Computed values

OH- and NH-terminated β-Si3N4(0001) (6.0 OH/nm², 6.0 NH/nm²), tricarbonyl(trimethylenemethane)ruthenium adsorbed on a full inhibitor layer of (dimethylamino)trimethylsilane (bound by SiMe3(NMe2) + H* → SiC3H9* + C2H7N; 2.0 per nm²), less one molecule per cell,, surface cell area 1.50 nm² | r2SCAN+rVV10 (remark: the slab has a lower form) | minimum C(molecule)–H(surface) distance: 2.35 Å | z-position of the precursor Ru relative to the top heavy atom of the undisturbed layer: 1.2 Å | Q_Bader(adsorbate): 0.01 e